{"compound": "RhNaK2H6", "space_group": "P-3m1", "system": "Ca-on-K substitution, 1 in 12", "method": "MACE-MPA-0 (machine-learned potential)", "substitution energy [eV]": -0.97}
{"compound": "Cs2SeCl6", "space_group": "Fm-3m", "system": "neutral Cs interstitial, 36-atom cell, from the pure elements", "method": "r2SCAN+D3(BJ)-ATM", "remark": "doubtful: it includes the strain energy of another functional's geometry", "E_form [eV]": -1.01}
{"compound": "Al3Ga2N3P2", "space_group": "R3m", "system": "Ge-on-P substitution (next to 1 Al and 3 Ga), 1 in 8", "method": "MS-PBEl", "remark": "doubtful: it includes the strain energy of another functional's geometry", "substitution energy [eV]": 1.51}
{"compound": "Al5RuMo2", "space_group": "P4/mmm", "system": "Pd-on-Ru substitution, 1 in 4", "method": "GGA-PBEsol", "DOS within ~0.4 eV of EF [states/eV per atom]": 0.636}
{"compound": "K2BaMnV2O8", "space_group": "P-3m1", "system": "neutral V vacancy, 28-atom cell", "method": "r2SCAN meta-GGA", "average displacement of first-nearest-neighbor atoms away from the defect site [Å]": 0.309, "maximum host-atom displacement [Å]": 1.460}
{"compound": "Al6Cu2Ni3Co", "space_group": "Amm2", "method": "MS-PBEl", "DOS within ~0.4 eV of EF [states/eV per atom]": 0.376}
{"compound": "K2CuP", "space_group": "Cmcm", "system": "neutral Cu-on-P antisite, 32-atom cell, from the pure elements", "method": "BLYP+D3(BJ)", "remark": "doubtful: it includes the strain energy of another functional's geometry", "E_form [eV]": 3.99}
{"compound": "PrCu2Ge2", "space_group": "I4/mmm", "method": "GGA-PBEsol", "total magnetic moment per atom [μB/atom]": 0.42}